{"compound": "CoPS(100) surface", "space_group": "Pca21", "system": "10.7 Å film", "method": "r²SCAN", "IP [eV]": 5.3}